Simulation summary

Compound; Symmetry; Case; Method; Remark; Calculated band gap [eV]
Cu2LiP2Yb; P-3m1; -; hybrid DFT (HSE06); -; 0.00
GePdTi; P6_3mc; (11-20) facet, 8.4 Å film; v2-sregTM; -; 0.00
NiSn2; Pnma; (010) facet, 8.0 Å film; hybrid DFT (HSE06); -; 0.00
NbO8Sc2Ta; Immm; -; evGW@r2SCAN; -; 4.38
YScIn2N4; P4mm; (110) surface, 9.4 Å film; DFT (LDA); -; 0.75
RhZn4Zr5; P4/mmm; (110) facet, 7.0 Å film; DFT (r2SCAN); -; 0.00
AuHf4S8; F-43m; (001) facet, 15.6 Å film; WC; -; 0.00
BiKMg2RbSb; Imm2; -; PBEsol0; -; 1.90
AlBaCu2; Pmmn; (010) facet, 13.9 Å film; DFT (PBEsol); -; 0.00
K2NaGaH6; Fm-3m; -; HSE12s; -; 2.07
Cs2PdSb2; Cmcm; (010) facet, 15.1 Å film; HISS; doubtful: the k-points may have missed a band edge, or a crossing of bands; 1.41
Mg6Pd2Cu; P-3m1; (11-20) surface, 4.6 Å film; DFT (PBEsol); -; 0.00
LiNaTe; Pnma; (010) facet, 6.8 Å film; rSCAN; -; 2.48
AlGaSe3; Cmc2_1; -; evGW0@r2SCAN; -; 3.02
GeTaV; P-62m; -; LDA (VWN); -; 0.00
Pd5Ti2; C2/c; (001) facet, 7.1 Å film; hybrid DFT (HSE06); -; 0.00
LaPdP; P63/mmc; (11-20) surface, 4.2 Å film; DFT (r2SCAN); -; 0.67
MgLa2Al; Fm-3m; (110) surface, 13.5 Å film; HSE12s; -; 0.00
PdZn3; Pm-3m; (111) surface, 8.8 Å film; OFR2; -; 0.00
Pt3Te8; R-3; -; DFT (PBEsol); -; 0.00
Ba2O6SnTi; Fm-3m; -; DFT (r2SCAN); -; 3.41
CrO4Pd; I4_1md; (100) facet, 9.5 Å film; DFT (r2SCAN); -; 0.00
Nb2O6S2TaW; Cm; -; rev-vdW-DF2; -; 0.00
Au3GaSn; P2_1/m; (010) facet, 8.4 Å film; HSE12s+SOC; -; 0.00